formula	space group	system	method	remark	result
alpha-cristobalite germanium dioxide	P4₁2₁2	Rh(Ge), 1 out of 8	r2SCAN	-	a 4.763 Å; unit-cell edge length c 7.521 Å; avg. dopant–NN distance (4 neighbors) 1.902 Å; change in cell volume per atom -3.457 %
PdRhSe₃	R3̄	(101̄0) facet, 5.5 Å slab	optB88-vdW	doubtful: it includes the strain energy of another functional's geometry	surface formation energy 0.9 J/m²